Crystal; Space group; Case; Theory; Result
Cu₃KRb₂As₂; R3̄m; neutral Rb self-interstitial, 32-atom simulation cell, with respect to the elemental phases; r²SCAN; defect formation enthalpy ΔH_f 2.18 eV
Cs₂SiH₆; P3̄m1; neutral Cs self-interstitial, 54-atom host supercell; HSE06; "calculated maximum bandgap in the neighbourhood of the Fermi energy 2.945 eV; calculated energy gap between occupied and unoccupied states 0.000 eV"